## Ni₂Zn₃Sn₂ in P6₃/mmc, #194
r2SCAN results
real part ε1 of the complex permittivity for 633 nm light: -1.9
ε″(633 nm): 20